{"formula": "CmS2", "sg": "P21/m", "case": "-1.6% [001] uniaxial strain", "xc": "PBEsol", "longest distance from Cm to its first shell of neighbours [Å]": 2.882, "mean transverse strain [%]": 0.392}